First-principles data

At the r2SCAN level, Li13Cu4MgAl15Se7S25 (P1) shows a shear modulus of 25 GPa and a Young's modulus of 66 GPa.

At the r2SCAN level, Li2WO4·H2O (Pna21) shows a shear modulus of 13 GPa and a Young's modulus of 33 GPa.

According to r2SCAN, TiNbGaGe3 (C2) has a shear modulus of 99 GPa and a Young's modulus of 238 GPa.

According to PBEsol, La2RuRhGe2 (P-4m2) has a shear modulus of 39 GPa and a Young's modulus of 102 GPa.